Simulation summary

Formula  Symmetry  System  Method  Remark  Result
zinc-blende SeZn  -  H–vacancy complex (H_{i}–v_{Zn})  HSE06  the host may rearrange around v_Zn–H_i(+1); the host may rearrange around v_Zn(+1)  complex binding energy (positive if bound) for Fermi level at the valence band maximum 1.13 eV
AsO6SbZn(0001) surface  P-31c, trigonal  terminated by half a layer of Zn, with 3 O beneath  r2SCAN  -  occupied surface-state level above the bulk VBM 0.12 eV; tensile surface stress τ averaged over in-plane directions -2.7 N/m
zinc-blende AsGa  F-43m, cubic  vacancy–Cu complex (v_{As}–Cu_{Ga})  HSE06  the host may rearrange around Cu_Ga–v_As(-3)  trap level Et − Ev (-/3-) 1.31 eV; trap depth Ec − Et (-/3-) 0.04 eV
Bi3In5S12  C2/m, monoclinic  In-on-Bi antisite (In_{Bi}), site 4i at 0.45 0 0.29  HSE06  further charges may be stable  trap level Et − Ev (0/2-) 1.70 eV; trap depth Ec − Et (0/2-) 0.40 eV
wurtzite GaN  P6_3mc, hexagonal  Mg–In complex (Mg_{Ga}–In_{Ga})  r2SCAN  -  minimum computed energy of the pair at 4.5 Å relative to the pair at its shortest separation (total charge -1) -0.03 eV
B20 NiSi(100) surface  P2_13, cubic  NiSi-terminated, with NiSi beneath  r2SCAN  -  tensile surface stress τ averaged over in-plane directions 4.8 N/m
Ag2CdGeSe2Te2  C2, monoclinic  H in an interstitial position (H_{i}), in the growth that favours it most  r2SCAN+rVV10 with HSE06 band edges  -  charge-state +1 formation energy (EF at the VB maximum) 0.92 eV; charge-state -1 formation energy (EF at the VB maximum) 2.29 eV
Mn3O24P6V(10-11) surface  R3, rhombohedral  terminated by O (out of PO), with O, P (out of PO) and 2 O beneath  r2SCAN  The work function lies outside the usual range, so it may be wrong  work function φ 9.03 eV